formula; system; theory; remark; lower limit of the transition-state imaginary vibrational frequency [cm^-1]
β-Si₃N₄(0001) terminated with 6.0 NH₂ and 6.0 NH groups per nm²; "reaction N-GaMe2* + NH3 + NH3 → N-GaMe(NH2)* + CH4 + NH3 (co-reactant's ligand exchange; following N-H* + GaMe3 → N-GaMe2* + CH4; the grafted Ga is bonded to one N and one NH2 of the surface), slab area 1.50 nm² per cell"; r2SCAN+rVV10; -; 1101
hydroxylated α-cristobalite SiO₂(101) (single silanols, 4.9 OH/nm²); reaction O-H* + BCl3 + pyridine → O-BCl2* + pyridine·HCl (first ligand exchange), slab area 1.63 nm² per cell; r2SCAN+rVV10; "the saddle covers only a later part of the step; so low a frequency is only rough"; 105
Si(100) p(2×2) with buckled dimers and no adsorbates; reaction AlCl3 → AlCl2* + Cl* (dissociative adsorption), slab area 1.18 nm² per cell; r2SCAN+rVV10; "the saddle may be that of another motion; so low a frequency is only rough"; 28
bare In0.5Ga0.5As(110); "etch step *GaBr + HBr(g) → *GaBr-Br + H (on 1 As), where Br is shared with Ga (HBr splitting its H-Br bond; once the site has reacted with 1 HBr), 1.46 nm² cell"; r2SCAN+rVV10; "the alloy is an ordered stand-in; the molecule first splits at other atoms; the saddle covers only a later part of the step; so low a frequency is only rough"; 80
Ge(111) with a monolayer of H (one on each outermost Ge atom); etch step (*Ge)SiH2Cl + H2O(g) → *GeH + SiH2Cl(OH)(g) (H2O breaking the last Si-Ge back bond), supercell cross-section 1.25 nm²; r2SCAN+rVV10; so low a frequency is only rough; 103